DFT results

Crystal; Space group; Case; Functional; Result
nitratine (NaNO3); -; +1.5% (0001) biaxial strain, out-of-plane dimension fixed; PBEsol; "elastic strain energy 0.747 meV/atom; half-trace of the in-plane stress tensor (compression negative) 1.175 GPa"
KLi2BN2; I4/mmm; +0.5% (110) biaxial strain; PET-MAD-S 1.6 (machine-learned potential); "elastic strain energy 0.249 meV/atom; half-trace of the in-plane stress tensor (compression negative) 0.716 GPa"
TiO2(B); -; under uniaxial strain of -1% in the [010] direction; PBEsol; "elastic strain energy 0.991 meV/atom; uniaxial stress (tension positive) -2.423 GPa"
MgZnO2; P-4m2; +0.75% (001) biaxial strain; PBE; "elastic strain energy 0.372 meV/atom; half-trace of the in-plane stress tensor (compression negative) 0.709 GPa"
Ca3BN2Br3; R32; +3% (0001) biaxial strain, out-of-plane dimension fixed; PBEsol; "elastic strain energy 6.744 meV/atom; half-trace of the in-plane stress tensor (compression negative) 1.471 GPa"
HfTi3O8; C2/m; +4.5% (100) biaxial strain, out-of-plane dimension fixed; PBEsol; "elastic strain energy 67.20 meV/atom; half-trace of the in-plane stress tensor (compression negative) 20.56 GPa"
HfZrO4; Pc; -0.8% (001) biaxial strain; PET-OMAD-S (machine-learned potential); "elastic strain energy 1.682 meV/atom; half-trace of the in-plane stress tensor (compression negative) -3.053 GPa"
In3GaSbP3; R3m; -1.5% biaxial strain in the (0001) plane; r2SCAN; "elastic strain energy 5.011 meV/atom; half-trace of the in-plane stress tensor (compression negative) -2.060 GPa"